Compound  Space group  Method  Remark  Result
F-43m CuI(110) deposited on I-42d CuInS2(101)  -  r²SCAN+rVV10  -  separation work 0.559 J/m²; shortest film–substrate distance 2.16 Å; dipole-induced potential shift at the interface -0.0360 eV
Fm-3m PtSn2(110) on Pnma LaScO3(001), fit 2  -  r²SCAN+rVV10 with HSE06 band edges  this method failed a lab check: a barrier's change between two metals on one substrate  barrier height ΦBn 2.34 eV; barrier height ΦBp 3.50 eV
Pnma TiB(001) deposited on R3m RbIO3(11-20)  -  r²SCAN+rVV10  -  shortest film–substrate distance 1.41 Å; dipole-induced potential shift at the interface -0.518 eV
I41/amd TbAsO4(100) on P42/mnm SnO2(110)  -  r²SCAN+rVV10  -  separation work 0.888 J/m²; shortest film–substrate distance 2.13 Å; dipole-induced potential shift at the interface -0.389 eV
Fm-3m Cs2PbCl6(111) on Fm-3m CeO2(111)  -  r²SCAN+rVV10  -  separation work 0.373 J/m²; shortest film–substrate distance 3.24 Å; dipole-induced potential shift at the interface -0.650 eV
GdSi/Si(001) metal-semiconductor junction, with interfacial Te  -  r2SCAN  -  interfacial energy per unit area (γ_int) 0.743 J/m²
Pmmn Cu3Sn(021) deposited on P6_3mc CdSe(10-10)  -  r²SCAN+rVV10  this method failed a lab check: work of separation  separation work 0.838 J/m²
Pm-3m YMg(111) on P6/mmm LaZn5(0001)  -  r²SCAN+rVV10  -  separation work 3.28 J/m²; shortest film–substrate distance 2.78 Å; contact potential Vc -1.91 eV
P6_3/mmc MoSe2(0001)/R-3m Ba3Nb2O8(01-12) junction, lattice match 3  -  r²SCAN+rVV10 with HSE06 band edges  -  hole barrier from MoSe2 into Ba3Nb2O8 1.90 eV; electron barrier from Ba3Nb2O8 into MoSe2 -2.89 eV
Fm-3m VN(100) on P4/nmm BiOI(001)  -  r²SCAN+rVV10  -  shortest film–substrate distance 3.13 Å; dipole-induced potential shift at the interface -0.495 eV
Li4Hg3Sb  I4/mmm  r²SCAN+rVV10  -  magnetization M 0.00 Bohr magnetons per atom
I4_1/amd Mo2N(001) deposited on Pa-3 CuS2(100)  -  r²SCAN+rVV10  -  separation work 2.28 J/m²; shortest film–substrate distance 2.40 Å; contact potential Vc -1.47 eV
Fm-3m Rb2O(110) deposited on C2/c SrAl4O7(001)  -  r²SCAN+rVV10  -  separation work 1.93 J/m²; shortest film–substrate distance 1.76 Å; dipole-induced potential shift at the interface -3.18 eV
P6_3/mmc Mg(0001) deposited on P4/nmm ZrSiSe(001)  -  r²SCAN+rVV10  -  separation work 0.693 J/m²; shortest film–substrate distance 2.58 Å; contact potential Vc -1.04 eV
Hf2Sn  Pnma  r2SCAN  -  bulk modulus K 121 GPa
monolayer TiS3 supported on Al(110)  -  r²SCAN+rVV10 with HSE06 band edges  the sheet didn't stay whole; this method failed a lab check: a barrier's change between two contacts, against spectra  barrier height ΦBn 0.137 eV; barrier height ΦBp 0.979 eV
I4/mcm Ta2Ni(110) on P4bm Ba2TiSi2O8(100)  -  r²SCAN+rVV10  this method failed a lab check: work of separation  separation work 2.00 J/m²
monolayer PdSe2 supported on Cu(110)  -  r²SCAN+rVV10 with HSE06 band edges  the sheet didn't stay whole; this method failed a lab check: a barrier's change between two contacts, against spectra  barrier height ΦBn 0.854 eV; barrier height ΦBp 1.39 eV
Pm-3n Cr3Si(100) deposited on P-4m2 AlInAs2(100) [zincblende (110)]  -  r²SCAN+rVV10  -  shortest film–substrate distance 2.38 Å; dipole-induced potential shift at the interface -0.569 eV
bilayer with MgAl2Se4 on top of MoSe2  -  r²SCAN+rVV10 with HSE06 band edges  -  electron barrier from MoSe2 into MgAl2Se4 0.518 eV
P4_2/mnm V8N(110)/Pbca PdSe2(001) contact  -  r²SCAN+rVV10 with HSE06 band edges  this method failed a lab check: a barrier's change between two metals on one substrate  barrier height ΦBp 0.326 eV
Fm-3m Au(100) deposited on Cmcm KCuO2(010)  -  r²SCAN+rVV10  this method failed a lab check: work of separation  separation work 0.313 J/m²
C2/m TaSb2(20-1) deposited on Fm-3m CsH(100)  -  r²SCAN+rVV10  -  shortest film–substrate distance 1.75 Å; dipole-induced potential shift at the interface 1.85 eV
P2_1/c Ca3WO6(001) deposited on Pnma CaZrO3(010)  -  r²SCAN+rVV10  -  separation work 2.96 J/m²; shortest film–substrate distance 2.01 Å; dipole-induced potential shift at the interface -1.03 eV